Computed values

1. Mn4AgO8 (Cm), temperature: 300, mass of: Ag, mass: 45.0: Boltzmann equation in the hybrid HSE06, with Ag's mass set to 45 mean frequency-normalised phonon broadening at 300 K from HSE06 Boltzmann transport with one element's atomic mass artificially changed 2.08 %, κC/(κP + κC) at T = 300 K (phonon BTE, HSE06, mass substitution on one element) 2.38 %, 4ph share of the total scattering rate of heat-carrying phonons at 300 K (HSE06 phonon BTE, mass substitution on one element) 14.1 %, phonon mean free path at 50% cumulative lattice thermal conductivity at 300 K (BTE, HSE06, one element's mass changed) 25.2 nm
2. nickel chlorate (P21/c), temperature: 300, mass of: Cl, mass: 79.9: Boltzmann equation in the hybrid HSE06, with Cl's mass set to 79.9 mean frequency-normalised phonon broadening at 300 K from HSE06 Boltzmann transport with one element's atomic mass artificially changed 3.49 %, κC/(κP + κC) at T = 300 K (phonon BTE, HSE06, mass substitution on one element) 12.91 %, 4ph share of the total scattering rate of heat-carrying phonons at 300 K (HSE06 phonon BTE, mass substitution on one element) 30.4 %, phonon mean free path at 50% cumulative lattice thermal conductivity at 300 K (BTE, HSE06, one element's mass changed) 16.4 nm